Calculated properties

HSE06 run on interstitial-type O defect near the boundary of non-crystalline Al₂O₃ on non-crystalline InGa₃Zn₂O₈, 6.4 Å into the amorphous InGa3Zn2O8 from interface 2, bonded to 1 O at charge +2, bonded to 1 Ga + 2 In + 1 Zn at charge -2 (remark: one site in one model; this method missed its lab check) finished: isotropic hyperfine coupling constant A_iso of the 17O nucleus with the most spin density, charge state +2 = -44.0 MHz